We ran r2SCAN+D3(BJ) on Ti₃TaAl₂N₂ (P3m1, No. 156) and found that its near-Fermi-level density of states (DOS, window half-width ≈ 0.4 eV) is 0.396 states/eV per atom.

When Sc_Hf in HfTaB₄ (P6/mmm, No. 191) (1/4 substitution) is calculated with HSE06 hybrid DFT, the near-Fermi-level density of states (DOS, window half-width ≈ 0.4 eV) is 0.178 states/eV per atom.

When Sb_Al⁰ in Ti₁₀Al₃Sb₃ (P-62m, No. 189) (32-atom supercell) is calculated with DFT (PBEsol), the near-Fermi-level density of states (DOS, window half-width ≈ 0.4 eV) is 0.885 states/eV per atom.

When Li_Cu in BaCu₂Al₃ (P6/mmm, No. 191) (1/12 substitution) is calculated with HSE06 hybrid DFT, the near-Fermi-level density of states (DOS, window half-width ≈ 0.4 eV) is 0.292 states/eV per atom.

When Ba₂IrO₄ (I4/mmm, No. 139) is calculated with r2SCAN+SOC, the near-Fermi-level density of states (DOS, window half-width ≈ 0.4 eV) is 0.382 states/eV per atom.

We ran DFT-LDA on V_Al⁰ in Ni₆AlTe₂ (Cm, No. 8) (36-atom supercell) and found that its near-Fermi-level density of states (DOS, window half-width ≈ 0.4 eV) is 0.990 states/eV per atom.

When a neutral Nb-on-V antisite in Nb2VAu2 (I4/mmm) (25-atom cell) is calculated with optPBE-vdW, the near-Fermi-level density of states (DOS, window half-width ≈ 0.4 eV) is 0.720 states/eV per atom.

We ran r2SCAN meta-GGA on HfTi₂Ga₂ (P4/mbm, No. 127) and found that its near-Fermi-level density of states (DOS, window half-width ≈ 0.4 eV) is 0.918 states/eV per atom.

When S substituting for N (next to 3 Hf and 3 Nb) in HfTiNbN3 (P3m1) (1 in 27) is calculated with r2SCAN meta-GGA (remark: doubtful: the result may have an error that comes from the set-up or the analysis), the near-Fermi-level density of states (DOS, window half-width ≈ 0.4 eV) is 0.394 states/eV per atom.

We ran r2SCAN meta-GGA on As substituting for N in La3AlN (R-3m) (1 in 7) and found that its near-Fermi-level density of states (DOS, window half-width ≈ 0.4 eV) is 0.520 states/eV per atom.

We ran DFT (PBEsol) on Ni_Sn in diamond cubic tin (1/32 substitution) and found that its near-Fermi-level density of states (DOS, window half-width ≈ 0.4 eV) is 0.285 states/eV per atom.

We ran r2SCAN meta-GGA on a neutral Zr-on-Sb antisite in ZrPd9Sb2 (P4/mmm) (24-atom cell) and found that its near-Fermi-level density of states (DOS, window half-width ≈ 0.4 eV) is 0.370 states/eV per atom.